First-principles data

Calculations on interstitial Fe in YAG (Y3Al5O12) (space group Ia-3d) with DD-RSH-CAM yield a distance from the Fe atom to its nearest neighbour, O (charge +4) of 1.82 Å, a distance from the Fe atom to its nearest neighbour, O (charge +3) of 1.79 Å, a distance from the Fe atom to its nearest neighbour, O (charge +2) of 1.86 Å, a distance from the Fe atom to its nearest neighbour, O (charge +1) of 1.85 Å, a distance from the Fe atom to its nearest neighbour, O (charge 0) of 2.07 Å and a distance from the Fe atom to its nearest neighbour, O (charge -1) of 1.88 Å.